electron-induced dipolar dissociation of gaseous PtF3 into F⁻ and PtF2⁺ by CCSD(T)//ωB97X-D3(BJ) (remark: not checked against measurements) → Eth (thermochemical, 0 K) 10.38 eV
gas-phase dissociative electron attachment e⁻ + AlCl2(OSiMe3) → AlCl2 + OSiMe3⁻ by B2GP-PLYP-D3(BJ)//ωB97X-D3(BJ) (remark: not checked against measurements) → Eth (thermochemical, 0 K) 2.82 eV
electron-induced dipolar dissociation of gaseous IrH(PF3)2 into H⁻ and Ir(PF3)2⁺ by PBE0-D3(BJ)//ωB97X-D3(BJ) (remark: not checked against measurements) → Eth (thermochemical, 0 K) 10.11 eV
reaction ZrCl2(OH)2(g) + e⁻ → ZrCl2(OH)(g) + OH⁺(g) + 2e⁻ by ωB97M-V//ωB97X-D3(BJ) (remark: not checked against measurements) → Eth (thermochemical, 0 K) 18.35 eV
reaction AsH2(NCO)(g) + e⁻ → AsH2(g) + NCO⁺(g) + 2e⁻ by ωB97M-V//ωB97X-D3(BJ) (remark: not checked against measurements) → Eth (thermochemical, 0 K) 14.81 eV
the gas-phase dissociative electron attachment e⁻ + CH2FI → CH2F⁻ + I by PBE0-D3(BJ)//ωB97X-D3(BJ) (remark: not checked against measurements) → Eth (thermochemical, 0 K) 2.23 eV
electron attachment to an isolated WF4(NH2) molecule with dissociation into neutral WF4 and the NH2⁻ anion by PBE0-D3(BJ)//ωB97X-D3(BJ) (remark: not checked against measurements) → Eth (thermochemical, 0 K) 3.17 eV
gas-phase dissociative ionization e⁻ + Ru(EtCp)Et(CO)2 → Ru(EtCp)(CO)2 + C2H5⁺ + 2 e⁻ by r2SCAN-D4//ωB97X-D3(BJ) (remark: not checked against measurements) → Eth (thermochemical, 0 K) 10.30 eV
electron-induced dipolar dissociation of gaseous AlOI into O⁻ and AlI⁺ by PBE0-D3(BJ)//ωB97X-D3(BJ) (remark: not checked against measurements) → Eth (thermochemical, 0 K) 11.52 eV
Br⁻/AlBr3(thf) DEA channel (gas phase, AlBr2(thf) as the neutral fragment), thf: tetrahydrofuran by B2GP-PLYP-D3(BJ)//ωB97X-D3(BJ) (remark: not checked against measurements) → Eth (thermochemical, 0 K) 1.35 eV
reaction SiCl(OH)3(g) + e⁻ → SiCl(OH)2(g) + OH⁺(g) + 2e⁻ by B2GP-PLYP-D3(BJ)//ωB97X-D3(BJ) (remark: not checked against measurements) → Eth (thermochemical, 0 K) 18.64 eV
the gas-phase dissociative ionization e⁻ + SiF(OSiH3) → SiF⁺ + SiH3O + 2 e⁻ by PBE0-D3(BJ)//ωB97X-D3(BJ) (remark: not checked against measurements) → Eth (thermochemical, 0 K) 12.98 eV
gas-phase dissociative ionization e⁻ + NiF(acac) → NiF⁺ + acac + 2 e⁻, acac: acetylacetonato by PBE0-D3(BJ)//ωB97X-D3(BJ) (remark: not checked against measurements) → Eth (thermochemical, 0 K) 13.46 eV
gas-phase dissociative ionization e⁻ + RuCp(CO) → Ru(CO) + Cp⁺ + 2 e⁻ by r2SCAN-D4//ωB97X-D3(BJ) (remark: not checked against measurements) → Eth (thermochemical, 0 K) 11.69 eV
gas-phase dissociative ionization e⁻ + AlMe(nBu) → AlMe⁺ + nBu + 2 e⁻ by CCSD(T)//ωB97X-D3(BJ) (remark: not checked against measurements) → Eth (thermochemical, 0 K) 9.49 eV
the gas-phase dissociative electron attachment e⁻ + Fe(OH)(Me-amd) → Fe(Me-amd) + OH⁻, Me-amd: N,N'-dimethylacetamidinato by B2GP-PLYP-D3(BJ)//ωB97X-D3(BJ) (remark: not checked against measurements; a ground state's spin is unsure) → Eth (thermochemical, 0 K) 2.97 eV